1. Zn$_3$Pt$_2$Ba (P6/mmm): r²SCAN mass density 10.24 g/cm3, cohesive energy 3.57 eV/atom, DOS(E$_F$) 0.33 per eV per atom
2. BiBa$_2$SbO$_6$ (R$\bar{3}$): GGA-PBE mass density 7.20 g/cm3, energy relative to the most stable decomposition products -28 meV atom⁻¹, cohesive energy 4.78 eV/atom
3. Ni$_3$Sr$_4$O$_9$ (Imm2): r2SCAN+U mass density 5.52 g/cm3
4. PdH (Fm-3m): GGA-PBE mass density 10.11 g/cm3, energy relative to the most stable decomposition products 24 meV atom⁻¹, cohesive energy 3.05 eV/atom, DOS(E$_F$) 0.25 per eV per atom; vs experiment: cohesive energy 3.29 eV per atom
5. KScS$_2$O$_8$ (C2/m): r²SCAN mass density 2.58 g/cm3, energy relative to the most stable decomposition products -22 meV atom⁻¹, cohesive energy 5.00 eV/atom; vs experiment: density 2.49 g/cm³ (monoclinic, KFe(SO4)2 type, directly measured density)
6. Zr$_2$YLiO$_6$ (Pmn2$_1$): r²SCAN mass density 4.82 g/cm3, energy relative to the most stable decomposition products 82 meV atom⁻¹, cohesive energy 6.89 eV/atom
7. CdCsP (P4/nmm): GGA-PBE mass density 4.89 g/cm3, cohesive energy 1.99 eV/atom
8. Mn$_2$Ag$_3$Sb$_3$O$_{12}$ (R3): r2SCAN+U mass density 6.42 g/cm3, energy relative to the most stable decomposition products 64 meV atom⁻¹
9. (C2N4Cl2)(Cl2) (P-1): rev-vdW-DF2 mass density 1.95 g/cm3
10. Be$_2$ZnN$_2$ (I4/mmm): GGA-PBEsol mass density 3.69 g/cm3
11. BeIr$_3$Mn$_3$Ge$_2$ (P$\bar{6}$2m): r²SCAN mass density 12.06 g/cm3, energy relative to the most stable decomposition products -20 meV atom⁻¹, cohesive energy 5.21 eV/atom, DOS(E$_F$) 0.28 per eV per atom
12. ThTe2I2 (C2/m): r2SCAN+rVV10 mass density 6.14 g/cm3, energy relative to the most stable decomposition products -10 meV atom⁻¹, cohesive energy 4.04 eV/atom
13. COS (carbonyl sulfide) (R3m): rev-vdW-DF2 mass density 1.57 g/cm3, energy relative to the most stable decomposition products 160 meV atom⁻¹
14. Mn$_2$Ba$_8$As$_2$O$_7$ (R$\bar{3}$m): r²SCAN mass density 5.82 g/cm3, energy relative to the most stable decomposition products 66 meV atom⁻¹, cohesive energy 4.78 eV/atom, DOS(E$_F$) 0.11 per eV per atom
15. VRuAg$_2$O$_6$ (R$\bar{3}$): r2SCAN+U mass density 6.26 g/cm3, energy relative to the most stable decomposition products 19 meV atom⁻¹
16. CrPO4 (Cmmm): r2SCAN+U mass density 4.76 g/cm3, energy relative to the most stable decomposition products 290 meV atom⁻¹
17. PdK$_2$As$_2$ (Cmcm): r²SCAN mass density 4.14 g/cm3, cohesive energy 2.75 eV/atom, DOS(E$_F$) 0.651 per eV per atom
18. NaMoSi2O6 (C2/c): r²SCAN mass density 4.07 g/cm3, energy relative to the most stable decomposition products 16 meV atom⁻¹, cohesive energy 5.90 eV/atom
19. LiBS$_2$ (lithium metathioborate) (I$\bar{4}$2d): GGA-PBE mass density 2.28 g/cm3, cohesive energy 4.30 eV/atom
20. CeOF (P4/nmm): r²SCAN mass density 6.25 g/cm3, energy relative to the most stable decomposition products 28 meV atom⁻¹, cohesive energy 6.61 eV/atom
21. CrMgCs$_2$H$_6$ (P$\bar{3}$m1): r²SCAN mass density 3.29 g/cm3, energy relative to the most stable decomposition products 1 meV atom⁻¹, cohesive energy 2.33 eV/atom
22. MnNb2S4 (Pc): r2SCAN+rVV10 mass density 4.98 g/cm3, cohesive energy 5.50 eV/atom; vs experiment: Mn0.5NbS2 (alloy, hexagonal): density 4.71 g/cm³
23. Be$_7$Os$_3$B$_7$ (Cm): r²SCAN mass density 8.64 g/cm3, cohesive energy 5.64 eV/atom, DOS(E$_F$) 0.17 per eV per atom
24. Fe$_2$Sr$_3$TeO$_9$ (P$\bar{3}$m1): r2SCAN+U mass density 5.78 g/cm3, energy relative to the most stable decomposition products -23 meV atom⁻¹